formula, space group, case, theory, theoretical electronic band gap [eV], observed
FePd6, R-3m, -, r²SCAN, 0.00, -
ScSb3Te6, P21/m, -, HSE06+D3, 0.38, -
Hf2GaN, P63/mmc, -, HSE, 0.00, -
BaW4O12, Im-3m, -, r²SCAN, 0.00, -
MgGaAlTe4, I-4, -, DD-RSH-CAM with spin-orbit coupling, 2.31, -
KAg2TaSe4, Ama2, -, HSE, 2.43, -
BaMg2Sb2O8, R-3, -, DD-r2SCANH with spin-orbit coupling, 5.50, -
Ag2HgSnTe2S2, C2, -, HSE, 0.83, -
MgSb4Se7, C2/m, -, r2SCAN+rVV10, 0.53, -
orthorhombic dicalcium silicide, -, -, HSE, 0.67, band gap = 0.9 eV (298 K)
LaZrSbO6, P312, -, HSE, 5.08, -
CeBi2O4Se, P4/mmm, -, HSE, 1.07, -
CsCeSiSe4, P212121, -, r²SCAN, 0.98, -
CuHg2InSe4, I-4, -, HSE, 0.28, -
TiVGeC, P63mc, -, r²SCAN, 0.00, -
Ba2RuO5, I4mm, -, r²SCAN, 0.61, -
Sc2CoZn, Fm-3m, -, r²SCAN, 0.00, -
CuInGeSe4, I-4, -, r2SCAN+rVV10, 1.04, CuInGeSe4 (tetragonal): band gap = 1.26 eV
Mg2NiIn8, P4/mmm, -, r²SCAN, 0.00, -
Al2C, P63/mmc, -, r²SCAN, 0.07, -
Zn3BeTe4, P-43m, -, DD-r2SCANH with spin-orbit coupling, 2.71, -
Zn3InAlO6, R3m, -, HSE, 3.11, -
RbBa2Ta3O10, P4/mmm, -, HSE, 3.45, -
SrYAgS3, C2/m, -, HSE, 1.74, -
Ba4Pt3O9, P1, -, r2SCAN0, 4.57, -
Ti4ON, P2/m, -, r²SCAN, 0.00, -
defect chalcopyrite zinc aluminum telluride, -, -, G0W0 with spin-orbit coupling, 2.74, -
Ca2MoO5, C2, start: r²SCAN, GW (G0W0@r2SCAN), 5.32, -
Sc5Ga2Sb, Cmcm, -, r2SCAN+rVV10, 0.00, -
Gd4Te7, P-4m2, -, HSE, 0.00, -
Hf2(CN2)N2, P-3m1, -, evGW0, 3.88, -
YTiSbO6, P312, -, r2SCANh, 4.38, -